DFT results

## ScPt5Zn4 (P4/mmm, no. 123), (110)-oriented surface, 8.2 Å slab
DFT-HSE06 results
remark: doubtful: it includes the strain energy of another functional's geometry
surface energy per unit area: 1.59 J/m2

## cadmium diarsenide (Pna21, no. 33), (100)-oriented surface, 10.3 Å slab
HISS results
remark: doubtful: it includes the strain energy of another functional's geometry
surface energy per unit area: 0.36 J/m2

## Pt2AuTe3 (P-3m1, no. 164), (0001)-oriented surface, 5.1 Å slab
optB88-vdW results
remark: doubtful: it includes the strain energy of another functional's geometry
surface energy per unit area: 0.37 J/m2

## LaIrGe (P213, no. 198), (001)-oriented surface, 9.7 Å slab
MS-PBEl results
remark: doubtful: it includes the strain energy of another functional's geometry
surface energy per unit area: 1.26 J/m2

## Co3Ag3Cu (R3m, no. 160), (11-20)-oriented surface, 5.3 Å slab
DFT-r2SCAN results
surface energy per unit area: 1.34 J/m2

## CuAlSSe (Cc, no. 9), (010)-oriented surface, 15.3 Å slab
DFT-r2SCAN results
surface energy per unit area: 0.55 J/m2

## InGa2As2Sb (Cm, no. 8), (010)-oriented surface, 10.5 Å slab
WC results
remark: doubtful: it includes the strain energy of another functional's geometry
surface energy per unit area: 0.60 J/m2

## barium copper sulfide fluoride (P4/nmm, no. 129), (100)-oriented surface, 16.1 Å slab
DFT-r2SCAN results
surface energy per unit area: 0.51 J/m2

## PdCrO4 (I41md, no. 109), (100)-oriented surface, 9.5 Å slab
DFT-PBEsol results
surface energy per unit area: 0.52 J/m2

## HfWSi2C4 (P3m1, no. 156), (11-20)-oriented surface, 8.0 Å slab
PET-MAD-S 1.6 (machine-learned potential) results
surface energy per unit area: 1.93 J/m2

## Cu3Al (P3m1), (11-20) surface, 6.6 Å film
PET-MAD-S 1.6 (machine-learned potential) results
surface energy per unit area: 1.55 J/m2

## MgCdS2 (P-4m2), (100) surface, 6.1 Å film
DFT-PBEsol results
surface energy per unit area: 0.56 J/m2

## Au2Ga2Sn (P63/mmc), (0001) surface, 12.8 Å film
DFT-r2SCAN results
surface energy per unit area: 0.83 J/m2

## Pb4CdS3Se2 (R3m, no. 160), (11-20)-oriented surface, 8.3 Å slab
DFT-HSE06 results
surface energy per unit area: 0.18 J/m2

## MgCo4Sn6 (I-42m, no. 121), (001)-oriented surface, 14.0 Å slab
DFT-PBEsol results
surface energy per unit area: 1.25 J/m2

## Zr3SiO (Cmcm, no. 63), (100)-oriented surface, 5.2 Å slab
r²SCAN+SOC results
remark: doubtful: it includes the strain energy of another functional's geometry
surface energy per unit area: 1.98 J/m2